Sc2Ni3 [Cmce] by r2SCAN => density of states N(E) averaged over approximately E_F ± 0.2 eV 0.677 states/eV per atom, Voigt–Reuss–Hill shear modulus 36.02 GPa, polycrystalline Young's modulus (Hill) 98.89 GPa, ν_H 0.373, polycrystalline longitudinal sound velocity 5.478 km s⁻¹, transverse acoustic velocity v_T in polycrystalline form 2.468 km s⁻¹